{"compound": "molybdenum", "space_group": "Im-3m", "system": "decohesion at a (100) layer of bismuth atoms substituting for molybdenum, 2.52 Bi per nm² or 1 per 4 primitive cells of the plane, neutral cell, cut between atomic planes 1.58 Å apart", "method": "DFT-r2SCAN", "remark": "r2SCAN probably overstates the clean faces' magnetism", "tensile stress across the cleavage plane when rigidly opened by 0.25 Å [GPa]": 24.9, "tensile stress across the cleavage plane when rigidly opened by 0.45 Å [GPa]": 32.2, "tensile stress across the cleavage plane when rigidly opened by 0.65 Å [GPa]": 33.7, "tensile stress across the cleavage plane when rigidly opened by 0.9 Å [GPa]": 31.5, "tensile stress across the cleavage plane when rigidly opened by 1.4 Å [GPa]": 22.4, "tensile stress across the cleavage plane when rigidly opened by 2.2 Å [GPa]": 10.2}
{"compound": "silicon carbide", "space_group": "P63mc", "system": "(0001) cleavage through a layer of interstitial H, 4H polytype, 6.1 H per nm² or 1 per 2 primitive cells of the plane, neutral cell, cut between atomic planes 1.89 Å apart, with Si outermost on one side and C on the other", "method": "DFT-r2SCAN", "tensile stress across the cleavage plane when rigidly opened by 2.2 Å [GPa]": 2.02}
{"compound": "copper", "space_group": "Fm-3m", "system": "decohesion at a (100) layer of tantalum atoms substituting for copper, 3.92 Ta per nm² or 1 per 4 primitive cells of the plane, neutral cell, cut between atomic planes 1.79 Å apart", "method": "DFT-r2SCAN", "tensile stress across the cleavage plane when rigidly opened by 0.25 Å [GPa]": 18.8, "tensile stress across the cleavage plane when rigidly opened by 0.45 Å [GPa]": 24.5, "tensile stress across the cleavage plane when rigidly opened by 0.61 Å [GPa]": 25.6, "tensile stress across the cleavage plane when rigidly opened by 0.65 Å [GPa]": 25.5, "tensile stress across the cleavage plane when rigidly opened by 0.9 Å [GPa]": 23.1, "tensile stress across the cleavage plane when rigidly opened by 1.4 Å [GPa]": 14.9}
{"compound": "Rh", "space_group": "Fm-3m", "system": "cleavage through a sheet of Os on Rh sites in the (111) plane, 4.0 Os per nm² or 1 per 4 primitive cells of the plane, neutral cell, cut between atomic planes 2.19 Å apart", "method": "DFT-r2SCAN", "remark": "r2SCAN probably overstates the clean faces' magnetism", "tensile stress across the cleavage plane when rigidly opened by 0.25 Å [GPa]": 31.7, "tensile stress across the cleavage plane when rigidly opened by 0.45 Å [GPa]": 37.2, "tensile stress across the cleavage plane when rigidly opened by 0.65 Å [GPa]": 35.1, "tensile stress across the cleavage plane when rigidly opened by 0.9 Å [GPa]": 28.8, "tensile stress across the cleavage plane when rigidly opened by 1.4 Å [GPa]": 16.0, "tensile stress across the cleavage plane when rigidly opened by 2.2 Å [GPa]": 5.01}